rev-vdW-DF2 predicts that Mo(CH2CHCHCH) adsorbed on Mo(110) has a nearest-neighbor distance from adsorbate Mo to surface Mo of 2.40 Å, a nearest-neighbour C_ads–Mo_surf distance of 2.19 Å, a maximum C-C bond length within the adsorbate of 1.50 Å and a Mo-C bond length of the adsorbed species of 2.61 Å.